Simulation summary

We ran r²SCAN on La₂YMg₂(105) [I4/mmm, #139] and found that its vacuum work function is 3.28 eV. We ran r²SCAN on CoAl(BO₃)₂ [R-3, #148] and found that its magnetic moment is 0.00 μ_B/atom.